r²SCAN+rVV10 predicts that a single Al adatom on Os(0001) has a distance to the nearest Os atom (at its lowest site) of 2.49 Å, a height above the clean surface's outermost atom (at its lowest site) of 1.87 Å, a Bader charge (at its lowest site) of 1.35 e, a magnitude of its Hirshfeld spin moment (at its lowest site) of 0.00 μB and an energy in the hcp hollow less that in the fcc hollow of -0.208 eV.